DFT results

r2SCAN+rVV10 run on amorphous 70.1SiO2·19.5K2O·10.4B2O3 (remark: a learned potential made the glass) finished: average bond distance = 2.130 Å, E_form = -2.76 eV per atom